Relaxed structures from a DFT study of interstitial Cu at the Ga core of the perfect 60° dislocation in GaAs (F-43m)

They can include metastable forms and reference structures, such as a clean host or a free molecule. Learned potentials proposed many of the starting structures, and made any amorphous part.

The defect in the dipole's cell (As288CuGa288, charge +1), relaxed in r2SCAN:
577
Lattice="18.9511 -19.7375 -0.8986 22.6495 19.7375 0.508 0 0 16.0337" pbc="T T T"
As 24.813 -0.435 -0.23
As 23.009 -3.71 0.011
Ga 18.335 -2.881 -0.002
Ga 25.31 -2.871 0.011
Ga 23.179 -6.173 0.14
As 16.1 -3.754 0.086
As 20.659 -16.853 0.208
Ga 23.04 -16.022 0.205
As 23.196 -13.556 0.236
As 25.608 -10.276 0.23
Ga 20.931 -9.451 0.222
As 20.873 -6.992 0.163
As 27.952 -6.926 0.206
Ga 16.269 -6.194 0.223
As 30.299 -3.446 0.176
Ga 16.138 -16.022 0.26
As 16.281 -13.572 0.326
Ga 25.56 -12.767 0.251
Ga 18.588 -12.734 0.264
As 18.626 -10.281 0.266
Ga 27.953 -9.446 0.27
Ga 30.289 -6.004 0.266
Ga 14.071 -9.477 0.386
As 14.013 -7.056 0.391
Ga 11.645 -3.019 0.417
As 11.14 -0.644 0.384
As 11.786 -10.284 0.512
Ga 32.809 -2.761 0.453
Ga 9.475 -6.368 0.622
As 40.447 -0.438 0.649
As 7.162 -7.048 0.726
As 9.471 -3.986 0.745
As 33.509 -0.333 0.74
Ga 35.964 0.469 0.668
As 36.47 2.888 0.838
Ga 5.173 -2.856 0.876
Ga 1.224 0.45 1.044
Ga 32.136 3.977 1.015
Ga 34.445 7.05 0.959
As 5.713 -0.441 1.073
Ga 8.14 0.33 1.068
As 8.828 2.743 1.138
As 29.898 3.123 1.142
As 32.132 6.363 1.063
As 11.317 5.999 1.249
Ga 27.56 7.077 1.241
Ga 29.814 10.283 1.165
Ga 11.361 3.447 1.265
Ga 13.652 6.917 1.326
As 13.656 9.441 1.274
As 27.522 9.496 1.258
Ga 16 10.262 1.348
As 16.063 12.757 1.347
Ga 25.333 13.588 1.34
Ga 25.441 3.745 1.412
As 18.405 6.15 1.407
As 25.313 6.189 1.354
Ga 20.71 6.979 1.403
As 20.669 9.441 1.375
Ga 22.973 10.279 1.351
As 23.028 12.736 1.379
Ga 18.427 13.538 1.395
As 18.631 16.006 1.43
As 25.505 16.04 1.419
As 14.446 -0.546 1.543
As 16.253 2.832 1.461
As 23.209 2.86 1.504
Ga 18.554 3.684 1.491
Ga 21.01 16.86 1.466
Ga 16.674 0.384 1.667
Ga 23.614 0.422 1.732
As 21.361 -0.442 1.75
As 28.255 -0.363 1.769
As 19.518 -3.717 2.024
Ga 21.791 -2.882 1.986
Ga 30.237 0.909 2.034
As 26.589 -3.662 2.061
Ga 14.933 -2.93 2.072
Ga 28.922 -2.774 2.113
Ga 19.569 -16.002 2.223
Ga 22.051 -12.727 2.241
As 22.096 -10.264 2.229
Ga 24.426 -9.454 2.225
As 17.421 -7.013 2.228
As 24.386 -6.979 2.161
Ga 19.699 -6.171 2.159
Ga 26.71 -6.142 2.185
As 17.225 -16.839 2.26
As 19.721 -13.55 2.263
Ga 15.185 -12.723 2.345
As 29.119 -10.32 2.294
Ga 17.486 -9.457 2.276
As 31.471 -6.885 2.307
As 15.201 -10.291 2.375
Ga 12.871 -6.263 2.413
As 12.75 -3.852 2.4
Ga 10.64 -9.517 2.54
Ga 33.862 -6.168 2.462
As 33.944 -3.629 2.497
As 10.614 -7.121 2.599
Ga 36.546 -2.902 2.563
As 37.06 -0.416 2.67
Ga 39.494 0.473 2.685
Ga 6.074 -6.207 2.755
Ga 8.462 -3.095 2.792
Ga 32.523 0.753 2.79
As 6.159 -3.776 2.855
Cu 34.706 -1.232 2.87
Ga 35.463 3.803 2.859
As 35.541 6.22 2.943
As 2.28 -0.415 3.046
As 33.174 3.09 2.987
As 9.051 -0.728 3.094
Ga 4.661 0.438 3.076
As 5.214 2.865 3.107
Ga 7.662 3.62 3.137
Ga 30.995 7.122 3.09
As 30.965 9.521 3.147
Ga 28.754 3.91 3.168
As 7.764 6.112 3.162
As 28.718 6.315 3.229
Ga 10.143 6.886 3.233
As 12.669 2.703 3.307
As 24.112 9.456 3.348
Ga 12.488 10.311 3.258
Ga 26.393 10.306 3.279
As 26.426 12.741 3.328
Ga 13.148 0.232 3.425
As 26.594 2.915 3.424
Ga 14.989 3.632 3.422
As 14.879 6.119 3.354
As 21.882 6.159 3.412
Ga 17.206 6.961 3.397
Ga 24.159 7.007 3.362
As 17.179 9.44 3.361
Ga 19.509 10.255 3.38
As 19.574 12.723 3.397
Ga 21.905 13.559 3.394
Ga 24.441 16.89 3.44
As 19.765 2.857 3.52
Ga 22.037 3.703 3.493
As 22.103 16.019 3.46
As 17.898 -0.447 3.719
Ga 20.156 0.41 3.713
Ga 27.035 0.501 3.728
As 24.819 -0.434 3.781
As 23.01 -3.71 4.021
Ga 18.335 -2.88 4.006
Ga 25.312 -2.87 4.023
Ga 23.179 -6.173 4.15
As 16.1 -3.754 4.094
As 20.659 -16.854 4.221
Ga 23.04 -16.022 4.216
As 23.196 -13.556 4.245
As 25.607 -10.277 4.239
Ga 20.93 -9.451 4.231
As 20.874 -6.991 4.172
As 27.949 -6.928 4.215
Ga 16.269 -6.193 4.232
As 30.284 -3.455 4.2
Ga 16.135 -16.023 4.285
As 16.279 -13.572 4.336
Ga 25.559 -12.767 4.26
Ga 18.587 -12.735 4.276
As 18.625 -10.282 4.276
Ga 27.951 -9.448 4.28
Ga 30.285 -6.01 4.285
Ga 14.071 -9.476 4.395
As 14.013 -7.056 4.399
Ga 11.645 -3.019 4.426
As 11.14 -0.644 4.393
As 11.786 -10.284 4.521
Ga 32.778 -2.779 4.531
Ga 9.475 -6.368 4.63
As 7.162 -7.048 4.735
As 40.451 -0.443 4.693
Ga 35.951 0.469 4.707
As 9.471 -3.986 4.754
As 33.429 -0.327 4.775
As 36.463 2.887 4.843
Ga 5.173 -2.856 4.885
Ga 32.136 3.98 5.022
Ga 34.446 7.05 4.971
As 5.714 -0.441 5.082
Ga 8.14 0.33 5.076
Ga 1.227 0.449 5.062
As 8.828 2.742 5.147
As 32.133 6.365 5.07
As 29.902 3.118 5.154
Ga 29.814 10.283 5.174
Ga 11.361 3.447 5.273
As 11.317 5.999 5.258
Ga 13.652 6.917 5.334
Ga 27.56 7.077 5.251
As 13.656 9.441 5.284
As 27.522 9.496 5.267
Ga 25.333 13.587 5.349
Ga 25.441 3.746 5.423
As 18.405 6.15 5.416
As 25.313 6.189 5.362
Ga 20.71 6.979 5.412
As 20.669 9.441 5.385
Ga 16.001 10.259 5.357
Ga 22.973 10.279 5.36
As 23.028 12.736 5.39
As 16.068 12.754 5.375
Ga 18.431 13.539 5.407
As 25.505 16.039 5.429
As 16.253 2.833 5.47
As 23.209 2.86 5.513
Ga 18.554 3.684 5.499
As 18.637 16.005 5.486
Ga 21.012 16.857 5.476
As 14.446 -0.545 5.551
Ga 16.674 0.384 5.676
Ga 23.615 0.422 5.742
As 21.362 -0.441 5.759
As 28.271 -0.357 5.786
As 19.518 -3.717 6.033
Ga 21.791 -2.881 5.995
As 26.59 -3.66 6.074
Ga 14.933 -2.93 6.08
Ga 28.925 -2.773 6.143
Ga 30.26 0.91 6.056
Ga 19.549 -16.016 6.232
Ga 22.046 -12.732 6.25
As 22.095 -10.268 6.238
Ga 24.425 -9.455 6.233
As 17.421 -7.012 6.236
As 24.386 -6.979 6.17
Ga 19.699 -6.17 6.168
Ga 26.711 -6.141 6.196
As 17.208 -16.878 6.27
As 19.714 -13.56 6.272
As 29.117 -10.322 6.302
Ga 17.487 -9.456 6.285
As 31.469 -6.893 6.317
Ga 15.186 -12.721 6.357
As 15.202 -10.289 6.384
Ga 12.871 -6.263 6.421
As 12.75 -3.851 6.409
Ga 10.64 -9.517 6.548
Ga 33.843 -6.129 6.467
As 34.001 -3.64 6.51
As 10.614 -7.121 6.607
Ga 36.437 -2.867 6.577
As 36.968 -0.44 6.695
Ga 39.358 0.431 6.691
Ga 6.074 -6.207 6.764
Ga 8.461 -3.095 6.8
As 6.159 -3.776 6.864
Ga 32.539 0.775 6.873
Ga 35.472 3.801 6.879
As 33.176 3.112 6.999
As 35.544 6.22 6.953
As 9.051 -0.728 7.102
As 2.282 -0.417 7.06
Ga 4.661 0.438 7.086
As 5.213 2.864 7.117
Ga 7.661 3.619 7.146
Ga 30.996 7.121 7.099
Ga 28.757 3.908 7.181
As 7.764 6.111 7.17
As 28.719 6.314 7.238
Ga 10.142 6.885 7.242
As 30.965 9.52 7.156
As 12.669 2.703 7.316
Ga 12.485 10.311 7.268
Ga 26.394 10.306 7.288
As 26.426 12.741 7.337
Ga 13.147 0.232 7.433
As 26.596 2.917 7.433
Ga 14.989 3.632 7.431
As 14.879 6.12 7.363
As 21.882 6.159 7.421
Ga 17.205 6.962 7.406
Ga 24.159 7.008 7.371
As 17.179 9.441 7.371
As 24.112 9.456 7.357
Ga 19.508 10.257 7.389
As 19.574 12.724 7.411
Ga 21.903 13.561 7.404
Ga 24.439 16.889 7.45
As 19.765 2.857 7.529
Ga 22.037 3.703 7.502
As 22.102 16.02 7.473
As 17.898 -0.447 7.728
Ga 20.157 0.41 7.721
Ga 27.039 0.503 7.738
As 24.822 -0.433 7.789
As 23.01 -3.709 8.03
Ga 18.335 -2.88 8.015
Ga 25.311 -2.87 8.034
As 16.1 -3.754 8.102
As 20.652 -16.858 8.227
Ga 23.034 -16.024 8.223
As 25.608 -10.276 8.248
Ga 20.93 -9.451 8.24
As 20.874 -6.992 8.18
As 27.954 -6.923 8.223
Ga 16.269 -6.193 8.24
Ga 23.179 -6.172 8.158
As 30.326 -3.438 8.206
Ga 16.132 -16.028 8.288
As 16.28 -13.576 8.345
As 23.194 -13.558 8.253
Ga 25.558 -12.767 8.268
Ga 18.585 -12.737 8.283
As 18.626 -10.283 8.284
Ga 27.953 -9.444 8.288
Ga 30.293 -5.998 8.291
Ga 14.071 -9.476 8.404
As 14.013 -7.055 8.408
Ga 11.645 -3.018 8.434
As 11.14 -0.644 8.402
As 11.787 -10.284 8.529
Ga 32.858 -2.744 8.51
Ga 9.475 -6.368 8.639
As 7.162 -7.049 8.743
As 40.428 -0.437 8.681
Ga 35.916 0.454 8.712
As 9.471 -3.987 8.762
As 33.506 -0.324 8.775
Ga 5.172 -2.857 8.894
As 36.468 2.872 8.857
Ga 32.136 3.984 9.04
Ga 34.447 7.05 8.98
As 5.715 -0.442 9.092
Ga 8.141 0.33 9.085
Ga 1.205 0.446 9.064
As 32.132 6.369 9.082
As 8.828 2.742 9.156
As 29.906 3.108 9.162
Ga 29.814 10.282 9.183
Ga 11.361 3.447 9.282
As 11.317 5.999 9.267
Ga 13.652 6.918 9.343
Ga 27.562 7.076 9.261
As 13.656 9.441 9.292
As 27.523 9.495 9.276
Ga 25.442 3.746 9.431
As 18.405 6.15 9.424
As 25.313 6.19 9.371
Ga 20.71 6.98 9.42
As 20.669 9.442 9.394
Ga 15.999 10.266 9.365
Ga 22.973 10.28 9.369
As 23.028 12.737 9.399
As 16.06 12.758 9.371
Ga 18.42 13.553 9.413
Ga 25.332 13.588 9.358
As 25.504 16.039 9.439
As 16.252 2.833 9.478
As 23.21 2.861 9.521
Ga 18.553 3.684 9.507
As 18.615 16.02 9.472
Ga 20.993 16.864 9.482
As 14.446 -0.545 9.559
Ga 16.674 0.384 9.684
Ga 23.616 0.422 9.749
As 21.362 -0.441 9.766
As 28.272 -0.355 9.793
As 19.517 -3.717 10.041
Ga 21.79 -2.881 10.003
As 26.599 -3.658 10.079
Ga 14.933 -2.93 10.089
Ga 28.939 -2.77 10.138
Ga 30.263 0.906 10.1
Ga 19.546 -16.018 10.239
As 22.095 -10.268 10.246
Ga 24.425 -9.454 10.241
As 17.421 -7.012 10.244
As 24.387 -6.978 10.178
Ga 19.699 -6.171 10.176
Ga 26.712 -6.138 10.203
As 17.208 -16.881 10.276
As 19.715 -13.561 10.279
Ga 22.045 -12.732 10.258
As 29.118 -10.321 10.31
Ga 17.486 -9.457 10.293
As 31.472 -6.89 10.324
Ga 15.185 -12.723 10.363
As 15.201 -10.291 10.392
Ga 12.871 -6.263 10.43
As 12.75 -3.851 10.417
Ga 33.847 -6.126 10.47
As 34.008 -3.638 10.517
Ga 10.64 -9.517 10.557
As 10.614 -7.121 10.615
Ga 36.445 -2.863 10.582
As 36.974 -0.433 10.698
Ga 39.358 0.426 10.694
Ga 6.074 -6.207 10.772
Ga 8.462 -3.095 10.809
Ga 32.566 0.739 10.82
As 6.159 -3.777 10.873
Ga 35.467 3.797 10.881
As 33.177 3.09 11.004
As 35.543 6.216 10.961
As 9.052 -0.729 11.111
As 2.274 -0.415 11.061
Ga 4.655 0.437 11.092
As 5.21 2.863 11.123
Ga 30.996 7.121 11.11
Ga 7.659 3.619 11.154
Ga 28.761 3.902 11.185
As 7.763 6.111 11.178
As 28.72 6.31 11.247
As 30.965 9.52 11.166
As 12.67 2.703 11.324
Ga 10.142 6.886 11.25
Ga 12.485 10.314 11.275
Ga 26.393 10.307 11.295
As 26.426 12.742 11.345
Ga 13.148 0.232 11.442
As 26.597 2.916 11.441
Ga 14.989 3.633 11.439
As 14.879 6.12 11.371
As 21.882 6.159 11.429
Ga 17.205 6.963 11.414
Ga 24.159 7.008 11.379
As 17.178 9.442 11.377
As 24.112 9.457 11.365
Ga 19.506 10.261 11.396
As 19.569 12.729 11.414
Ga 21.899 13.564 11.411
As 19.764 2.857 11.537
Ga 22.036 3.704 11.509
As 22.094 16.023 11.476
Ga 24.432 16.89 11.456
As 17.897 -0.447 11.735
Ga 20.155 0.41 11.728
Ga 27.036 0.501 11.741
As 24.819 -0.433 11.797
As 23.01 -3.71 12.036
Ga 18.334 -2.88 12.023
Ga 25.312 -2.87 12.036
As 16.099 -3.754 12.111
As 20.653 -16.858 12.234
Ga 23.035 -16.023 12.231
Ga 20.93 -9.452 12.247
As 20.874 -6.992 12.188
As 27.955 -6.923 12.23
Ga 16.268 -6.193 12.248
Ga 23.179 -6.173 12.166
As 30.328 -3.437 12.211
Ga 16.132 -16.028 12.291
As 23.194 -13.557 12.261
Ga 25.558 -12.767 12.277
Ga 18.586 -12.737 12.29
As 18.626 -10.283 12.292
As 25.608 -10.276 12.256
Ga 27.953 -9.444 12.295
Ga 30.293 -5.997 12.294
As 16.28 -13.576 12.352
Ga 14.071 -9.476 12.411
As 14.012 -7.056 12.416
Ga 11.646 -3.018 12.443
As 11.14 -0.644 12.411
As 11.786 -10.285 12.537
Ga 32.861 -2.743 12.511
Ga 9.475 -6.368 12.647
As 40.434 -0.437 12.686
Ga 35.919 0.453 12.71
As 7.162 -7.048 12.752
As 9.471 -3.986 12.771
As 33.51 -0.323 12.77
Ga 5.171 -2.856 12.901
As 36.469 2.872 12.862
Ga 32.141 3.974 13.039
Ga 34.446 7.05 12.986
As 5.713 -0.441 13.097
Ga 8.14 0.33 13.092
Ga 1.208 0.446 13.071
As 32.134 6.361 13.09
As 8.827 2.742 13.163
As 29.907 3.107 13.174
Ga 29.814 10.283 13.191
Ga 11.361 3.447 13.29
As 11.317 5.999 13.275
Ga 27.56 7.078 13.265
As 13.656 9.441 13.299
As 27.522 9.497 13.283
Ga 25.44 3.746 13.437
As 18.405 6.151 13.432
As 25.312 6.19 13.379
Ga 13.652 6.918 13.351
Ga 20.71 6.98 13.428
As 20.668 9.442 13.4
Ga 15.999 10.266 13.372
Ga 22.972 10.28 13.376
As 23.027 12.738 13.405
As 16.06 12.756 13.377
Ga 18.42 13.553 13.42
Ga 25.332 13.588 13.365
As 25.503 16.04 13.444
As 16.253 2.833 13.487
As 23.208 2.86 13.528
Ga 18.553 3.685 13.516
As 18.617 16.019 13.479
Ga 20.994 16.865 13.49
As 14.446 -0.546 13.568
Ga 16.675 0.384 13.692
As 21.359 -0.442 13.774
As 28.267 -0.357 13.8
Ga 23.612 0.422 13.755
As 19.517 -3.717 14.049
Ga 21.791 -2.882 14.01
As 26.592 -3.66 14.084
Ga 14.933 -2.93 14.097
Ga 28.927 -2.772 14.134
Ga 30.257 0.903 14.108
Ga 19.551 -16.016 14.246
Ga 24.425 -9.455 14.249
As 24.387 -6.979 14.186
Ga 19.699 -6.171 14.184
Ga 26.711 -6.14 14.209
As 17.211 -16.877 14.281
As 19.715 -13.56 14.287
Ga 22.047 -12.732 14.266
As 22.095 -10.267 14.254
As 29.118 -10.322 14.318
Ga 17.487 -9.456 14.301
As 17.421 -7.012 14.253
As 31.47 -6.893 14.329
Ga 15.186 -12.721 14.369
As 15.202 -10.29 14.4
Ga 12.871 -6.263 14.438
As 12.75 -3.852 14.426
Ga 33.844 -6.131 14.472
As 34.004 -3.644 14.519
Ga 10.639 -9.517 14.564
As 10.614 -7.121 14.624
Ga 36.437 -2.865 14.582
As 36.984 -0.44 14.694
Ga 39.366 0.432 14.694
Ga 6.074 -6.207 14.78
Ga 8.461 -3.095 14.817
Ga 32.577 0.754 14.796
As 6.158 -3.776 14.88
Ga 35.473 3.801 14.881
As 33.182 3.097 15.016
As 35.544 6.22 14.968
As 9.05 -0.728 15.119
As 2.28 -0.416 15.066
Ga 4.66 0.438 15.099
As 5.213 2.865 15.131
Ga 30.995 7.119 15.115
Ga 7.661 3.62 15.162
Ga 28.754 3.911 15.187
As 7.764 6.111 15.186
As 30.965 9.519 15.173
As 12.67 2.703 15.332
As 28.717 6.316 15.252
Ga 10.142 6.885 15.258
Ga 12.485 10.311 15.282
Ga 26.393 10.306 15.304
As 26.594 2.916 15.447
Ga 14.989 3.633 15.448
As 14.879 6.12 15.379
As 21.882 6.159 15.437
Ga 17.205 6.962 15.422
Ga 24.159 7.008 15.387
As 17.179 9.442 15.385
As 24.112 9.456 15.373
Ga 19.508 10.258 15.404
As 19.572 12.725 15.419
As 26.425 12.741 15.353
Ga 21.902 13.562 15.419
Ga 13.148 0.232 15.45
As 19.764 2.857 15.545
Ga 22.037 3.703 15.517
As 22.099 16.022 15.481
Ga 24.437 16.89 15.464
As 17.898 -0.447 15.744
Ga 20.156 0.41 15.737
Ga 27.027 0.5 15.745
